C7 Si6 Sn1 [R3m, No. 160], +2.25% shear, axes [0001] and [1-100] by GFN1-xTB (tight binding) -> calculated minimum direct energy gap 2.425 eV
LaScSi2O7 [C2], on the lattice of YScSi2O7 by DFT-PBE -> calculated minimum direct energy gap 5.204 eV